First-principles data

Compound  Symmetry  System  Method  Remark  Result
β-Ga2O3  -  Nb_Ga defect, octahedrally coordinated Ga site, q = +2, defect density 1e20 cm⁻³, without phonon-carrier scattering  PBEsol (partly with r2SCAN force constants) + T-matrix and Boltzmann transport  the same calculation in r2SCAN missed its lab check on dopants that give free carriers; the longest shear waves are probably too slow  mean inverse phonon lifetime at 1 THz from the defect mass difference alone 0.011 ns⁻¹
4H-SiC  -  Fe_Si defect, 4H structure, defect on Si_h with net charge -1 and 5 unpaired electrons, carrier scattering not included, 1e20 defects per cm³  PBEsol (partly with r2SCAN force constants) + T-matrix and Boltzmann transport  the same calculation in r2SCAN missed its lab check on dopants that give free carriers; leaves out scattering by the defect's spin or reorientation  mean inverse phonon lifetime at 2 THz from the defect mass difference alone 0.088 ns⁻¹; mean inverse phonon lifetime at 3 THz from the defect mass difference alone 0.53 ns⁻¹; mean inverse phonon lifetime at 4 THz from the defect mass difference alone 2.2 ns⁻¹; mean inverse phonon lifetime at 6 THz from the defect mass difference alone 30 ns⁻¹; mean inverse phonon lifetime at 8 THz from the defect mass difference alone 84 ns⁻¹; mean inverse phonon lifetime at 12 THz from the defect mass difference alone 40 ns⁻¹
rock-salt MgO  -  Mn_Mg defect, defect density 1e20 cm-3, +2 charge state, 3 unpaired spins, electron-phonon scattering not included  r2SCAN + T-matrix and Boltzmann transport  this method missed its lab check on dopants that give free carriers; leaves out scattering by the defect's spin or reorientation  mean inverse phonon lifetime at 2 THz from the defect mass difference alone 0.17 ns⁻¹; mean inverse phonon lifetime at 3 THz from the defect mass difference alone 1.1 ns⁻¹; mean inverse phonon lifetime at 4 THz from the defect mass difference alone 5.6 ns⁻¹; mean inverse phonon lifetime at 6 THz from the defect mass difference alone 110 ns⁻¹; mean inverse phonon lifetime at 8 THz from the defect mass difference alone 43 ns⁻¹; mean inverse phonon lifetime at 12 THz from the defect mass difference alone 17 ns⁻¹
c-Si  -  Rh_Si defect, defect charge +1, concentration 1e20 cm⁻³, carrier-phonon scattering not included  r2SCAN + T-matrix and Boltzmann transport  this method missed its lab check on dopants that give free carriers  mean inverse phonon lifetime at 1 THz from the defect mass difference alone 0.22 ns⁻¹; mean inverse phonon lifetime at 1.5 THz from the defect mass difference alone 1.4 ns⁻¹; mean inverse phonon lifetime at 2 THz from the defect mass difference alone 7.0 ns⁻¹; mean inverse phonon lifetime at 3 THz from the defect mass difference alone 210 ns⁻¹; mean inverse phonon lifetime at 4 THz from the defect mass difference alone 93 ns⁻¹; mean inverse phonon lifetime at 6 THz from the defect mass difference alone 55 ns⁻¹
cubic GaAs  -  Si_Ga defect, defect charge +1, concentration 1e20 cm⁻³, carrier-phonon scattering not included  PBEsol (partly with r2SCAN force constants) + T-matrix and Boltzmann transport  the same calculation in r2SCAN missed its lab check on dopants that give free carriers  mean inverse phonon lifetime at 0.5 THz from the defect mass difference alone 0.0048 ns⁻¹; mean inverse phonon lifetime at 1 THz from the defect mass difference alone 0.090 ns⁻¹; mean inverse phonon lifetime at 1.5 THz from the defect mass difference alone 0.69 ns⁻¹; mean inverse phonon lifetime at 2 THz from the defect mass difference alone 4.3 ns⁻¹; mean inverse phonon lifetime at 3 THz from the defect mass difference alone 24 ns⁻¹; mean inverse phonon lifetime at 4 THz from the defect mass difference alone 3.8 ns⁻¹
bixbyite In2O3  Ia-3  C on In's site, C2-symmetric In site, charge +1, C relaxed off the site, like an interstitial beside a vacancy, no free-carrier scattering, 1e20 defects/cm³  HSE06 (partly with r2SCAN force constants) + T-matrix and Boltzmann transport  the same calculation in r2SCAN missed its lab check on dopants that give free carriers; rough, as an atom is too loosely held to be harmonic  mean inverse phonon lifetime at 0.5 THz from the defect mass difference alone 0.011 ns⁻¹; mean inverse phonon lifetime at 1 THz from the defect mass difference alone 0.17 ns⁻¹; mean inverse phonon lifetime at 1.5 THz from the defect mass difference alone 0.79 ns⁻¹; mean inverse phonon lifetime at 2 THz from the defect mass difference alone 2.3 ns⁻¹; mean inverse phonon lifetime at 3 THz from the defect mass difference alone 11 ns⁻¹; mean inverse phonon lifetime at 4 THz from the defect mass difference alone 34 ns⁻¹
cubic diamond (C)  -  Ir_C defect, defect charge +1, concentration 1e20 cm⁻³, carrier-phonon scattering not included  r2SCAN + T-matrix and Boltzmann transport  this method missed its lab check on dopants that give free carriers  mean inverse phonon lifetime at 4 THz from the defect mass difference alone 31 ns⁻¹; mean inverse phonon lifetime at 6 THz from the defect mass difference alone 1600 ns⁻¹; mean inverse phonon lifetime at 8 THz from the defect mass difference alone 220 ns⁻¹; mean inverse phonon lifetime at 12 THz from the defect mass difference alone 73 ns⁻¹; mean inverse phonon lifetime at 16 THz from the defect mass difference alone 54 ns⁻¹; mean inverse phonon lifetime at 24 THz from the defect mass difference alone 76 ns⁻¹
beta-Si3N4  -  O_N defect, N 2c site on the threefold axis, -1 charge state, free-carrier scattering neglected, defect concentration 1 × 10²⁰ cm⁻³  PBEsol (partly with r2SCAN force constants) + T-matrix and Boltzmann transport  the same calculation in r2SCAN missed its lab check on dopants that give free carriers; this method makes the pure crystal's conductivity far too high  mean inverse phonon lifetime at 2 THz from the defect mass difference alone 0.00078 ns⁻¹; mean inverse phonon lifetime at 3 THz from the defect mass difference alone 0.0048 ns⁻¹; mean inverse phonon lifetime at 4 THz from the defect mass difference alone 0.010 ns⁻¹; mean inverse phonon lifetime at 6 THz from the defect mass difference alone 0.081 ns⁻¹; mean inverse phonon lifetime at 8 THz from the defect mass difference alone 0.46 ns⁻¹; mean inverse phonon lifetime at 12 THz from the defect mass difference alone 3.9 ns⁻¹
corundum (alumina)  -  bismuth dopant on an aluminum site, charge q = 0, n$_{def}$ = 1×10²⁰ cm⁻³  r2SCAN + T-matrix and Boltzmann transport  this method missed its lab check  mean inverse phonon lifetime at 2 THz from the defect mass difference alone 6.3 ns⁻¹; mean inverse phonon lifetime at 3 THz from the defect mass difference alone 130 ns⁻¹; mean inverse phonon lifetime at 4 THz from the defect mass difference alone 520 ns⁻¹; mean inverse phonon lifetime at 6 THz from the defect mass difference alone 78 ns⁻¹; mean inverse phonon lifetime at 8 THz from the defect mass difference alone 69 ns⁻¹; mean inverse phonon lifetime at 12 THz from the defect mass difference alone 43 ns⁻¹
rhombohedral ZnInGaO4  #160  As_Zn defect, ordered model, q = +3, n_def = 1×10²⁰ cm⁻³, without phonon-carrier scattering  PBEsol (partly with r2SCAN force constants) + T-matrix and Boltzmann transport  the same calculation in r2SCAN missed its lab check on dopants that give free carriers; the real, disordered material conducts heat much less well  mean inverse phonon lifetime at 0.5 THz from the defect mass difference alone 0.00012 ns⁻¹; mean inverse phonon lifetime at 1 THz from the defect mass difference alone 0.0021 ns⁻¹; mean inverse phonon lifetime at 1.5 THz from the defect mass difference alone 0.012 ns⁻¹; mean inverse phonon lifetime at 2 THz from the defect mass difference alone 0.063 ns⁻¹; mean inverse phonon lifetime at 3 THz from the defect mass difference alone 1.2 ns⁻¹; mean inverse phonon lifetime at 4 THz from the defect mass difference alone 3.6 ns⁻¹
c-BP  -  F_P defect, charge q = 0, with off-site relaxation of F, n_def = 1×10²⁰ cm⁻³  PBEsol (partly with r2SCAN force constants) + T-matrix and Boltzmann transport  the same calculation in r2SCAN missed its lab check; from a small supercell, whose images affect the defect strongly  mean inverse phonon lifetime at 1.5 THz from the defect mass difference alone 0.0056 ns⁻¹; mean inverse phonon lifetime at 2 THz from the defect mass difference alone 0.018 ns⁻¹; mean inverse phonon lifetime at 3 THz from the defect mass difference alone 0.093 ns⁻¹; mean inverse phonon lifetime at 4 THz from the defect mass difference alone 0.31 ns⁻¹; mean inverse phonon lifetime at 6 THz from the defect mass difference alone 2.2 ns⁻¹; mean inverse phonon lifetime at 8 THz from the defect mass difference alone 10 ns⁻¹
wurtzite BeO  -  In_Be defect, defect charge -1, concentration 1e20 cm⁻³, carrier-phonon scattering not included  PBEsol (partly with r2SCAN force constants) + T-matrix and Boltzmann transport  the same calculation in r2SCAN missed its lab check on dopants that give free carriers; from a small supercell, whose images affect the defect strongly  mean inverse phonon lifetime at 3 THz from the defect mass difference alone 23 ns⁻¹; mean inverse phonon lifetime at 4 THz from the defect mass difference alone 340 ns⁻¹; mean inverse phonon lifetime at 6 THz from the defect mass difference alone 140 ns⁻¹; mean inverse phonon lifetime at 8 THz from the defect mass difference alone 57 ns⁻¹; mean inverse phonon lifetime at 12 THz from the defect mass difference alone 55 ns⁻¹; mean inverse phonon lifetime at 16 THz from the defect mass difference alone 69 ns⁻¹
zinc-blende AlAs  -  B_Al defect, neutral charge state, defect density 1×10²⁰ cm⁻³  r2SCAN + T-matrix and Boltzmann transport  this method missed its lab check  mean inverse phonon lifetime at 0.5 THz from the defect mass difference alone 0.00072 ns⁻¹; mean inverse phonon lifetime at 1 THz from the defect mass difference alone 0.012 ns⁻¹; mean inverse phonon lifetime at 1.5 THz from the defect mass difference alone 0.072 ns⁻¹; mean inverse phonon lifetime at 2 THz from the defect mass difference alone 0.30 ns⁻¹; mean inverse phonon lifetime at 3 THz from the defect mass difference alone 3.0 ns⁻¹; mean inverse phonon lifetime at 4 THz from the defect mass difference alone 4.4 ns⁻¹
2H-AlN  -  Ru_Al defect, defect charge +1, concentration 1e20 cm⁻³, carrier-phonon scattering not included  HSE06 (partly with r2SCAN force constants) + T-matrix and Boltzmann transport  the same calculation in r2SCAN missed its lab check on dopants that give free carriers; from a small supercell, whose images affect the defect strongly  mean inverse phonon lifetime at 2 THz from the defect mass difference alone 1.2 ns⁻¹; mean inverse phonon lifetime at 3 THz from the defect mass difference alone 9.2 ns⁻¹; mean inverse phonon lifetime at 4 THz from the defect mass difference alone 67 ns⁻¹; mean inverse phonon lifetime at 6 THz from the defect mass difference alone 180 ns⁻¹; mean inverse phonon lifetime at 8 THz from the defect mass difference alone 60 ns⁻¹; mean inverse phonon lifetime at 12 THz from the defect mass difference alone 65 ns⁻¹
wurtzite ZnO  #186  N_O defect, defect charge -1, concentration 1e20 cm⁻³, carrier-phonon scattering not included  PBEsol (partly with r2SCAN force constants) + T-matrix and Boltzmann transport  the same calculation in r2SCAN missed its lab check on dopants that give free carriers; the longest shear waves are probably too slow  mean inverse phonon lifetime at 0.5 THz from the defect mass difference alone 1.1e-05 ns⁻¹; mean inverse phonon lifetime at 1 THz from the defect mass difference alone 0.00016 ns⁻¹
cubic GaP  -  Al_Ga defect, neutral charge state, defect density 1×10²⁰ cm⁻³  PBEsol (partly with r2SCAN force constants) + T-matrix and Boltzmann transport  the same calculation in r2SCAN missed its lab check  mean inverse phonon lifetime at 0.5 THz from the defect mass difference alone 0.0041 ns⁻¹; mean inverse phonon lifetime at 1 THz from the defect mass difference alone 0.070 ns⁻¹; mean inverse phonon lifetime at 1.5 THz from the defect mass difference alone 0.40 ns⁻¹; mean inverse phonon lifetime at 2 THz from the defect mass difference alone 1.7 ns⁻¹; mean inverse phonon lifetime at 3 THz from the defect mass difference alone 21 ns⁻¹